Calculations on Co2Pd3Fe (Pmm2) (-0.5% uniaxial strain along [001]) with AM05 yield a D(E) averaged from about 0.2 eV below to about 0.2 eV above E_F of 1.004 states/eV per atom, a near-E_F spin polarization of -72.86 % and a maximum atom-resolved spin moment of 2.934 μ_B.

Calculations on BaMgCu2P2 (P-3m1) (-1.5% biaxial strain in the (10-10) plane) with DFT-LDA yield a D(E) averaged from about 0.2 eV below to about 0.2 eV above E_F of 0.100 states/eV per atom.

With vdW-DF-C09, we obtain for IrCoSi (P4/nmm) a D(E) averaged from about 0.2 eV below to about 0.2 eV above E_F of 1.169 states/eV per atom.

Calculations on the niobium tin platinum selenide NbSnPtSe6 (R3) (under an applied pressure of 1 GPa) with HSE06+D3(BJ) yield a D(E) averaged from about 0.2 eV below to about 0.2 eV above E_F of 0.268 states/eV per atom.

Calculations on the Ba-Cd compound Ba5Cd (C2/m) with hybrid DFT (HSE06) yield a D(E) averaged from about 0.2 eV below to about 0.2 eV above E_F of 1.126 states/eV per atom, a Voigt–Reuss–Hill shear modulus of 7.01 GPa, a VRH Young's modulus of 16.94 GPa, a Poisson's ratio ν_H in the Hill approximation of 0.207, a speed of sound (longitudinal, polycrystalline) of 2.220 km s⁻¹ and an isotropic aggregate V_S of 1.349 km s⁻¹.

Calculations on ordered YTe0.5S0.5 (R-3m) with PBEsol+U yield a D(E) averaged from about 0.2 eV below to about 0.2 eV above E_F of 0.363 states/eV per atom and a mean carrier speed at the Fermi energy of 3.865 10⁵ m/s.

With optPBE-vdW, we obtain for the Pt-Cu compound PtCu5 (C2/m) a D(E) averaged from about 0.2 eV below to about 0.2 eV above E_F of 0.327 states/eV per atom.

With OFR2, we obtain for Zr2Sn (I4/mmm) a D(E) averaged from about 0.2 eV below to about 0.2 eV above E_F of 0.735 states/eV per atom and an energy difference ΔE with respect to the I4/mcm phase of -33.84 meV atom⁻¹.

Calculations on the Hf-Fe-Ir compound Hf3FeIr2 (P4/mmm) with optB88-vdW yield a D(E) averaged from about 0.2 eV below to about 0.2 eV above E_F of 0.686 states/eV per atom, a near-E_F spin polarization of 27.79 % and a maximum atom-resolved spin moment of 0.974 μ_B.

With hybrid DFT (HSE06), we obtain for the Sr-Ca-Mg-Ag compound SrCaMg2Ag4 (Pmm2) a D(E) averaged from about 0.2 eV below to about 0.2 eV above E_F of 0.393 states/eV per atom.

With DFT (PBEsol), we obtain for the Ti-Ir-Co-Cu compound TiIrCoCu (Pmmm) a D(E) averaged from about 0.2 eV below to about 0.2 eV above E_F of 0.709 states/eV per atom, a mean carrier speed at the Fermi energy of 2.513 10⁵ m/s, a near-E_F spin polarization of -69.13 %, a maximum atom-resolved spin moment of 0.703 μ_B, a MCA energy (positive for easy-axis anisotropy) of 0.017 meV atom⁻¹ and a uniaxial magnetocrystalline anisotropy constant K_u (positive for easy axis) of 0.217 MJ/m³.

Calculations on V2TiTa2C5 (R3m) with DFT (r2SCAN) (remark: doubtful) yield a D(E) averaged from about 0.2 eV below to about 0.2 eV above E_F of 0.319 states/eV per atom.

With r2SCAN-L, we obtain for B2 CoGa (Pm-3m) (+2.4% uniaxial strain along [001]) (remark: doubtful: the average over energy may be far from the value at the Fermi level itself, and can even change the other way) a D(E) averaged from about 0.2 eV below to about 0.2 eV above E_F of 0.591 states/eV per atom.

Calculations on the Y-Co-Ni-Sn compound Y4CoNi3Sn2 (Cm) with hybrid DFT (HSE06) yield a D(E) averaged from about 0.2 eV below to about 0.2 eV above E_F of 0.402 states/eV per atom.

Calculations on NiAs-type CrS (P63/mmc) (on the lattice of TiS) with DFT-LDA yield a D(E) averaged from about 0.2 eV below to about 0.2 eV above E_F of 1.428 states/eV per atom, a mean carrier speed at the Fermi energy of 1.750 10⁵ m/s, a near-E_F spin polarization of 47.92 % and a maximum atom-resolved spin moment of 1.917 μ_B. When unstrained CrS (C2/c) is measured, the ordered moment is 3.4 μB (for Cr, 77 K).

Calculations on Mn2S3 (manganese(III) sulfide) (R-3c) (under an applied pressure of 4.5 GPa) with mBEEF yield a D(E) averaged from about 0.2 eV below to about 0.2 eV above E_F of 0.418 states/eV per atom and a maximum atom-resolved spin moment of 2.550 μ_B.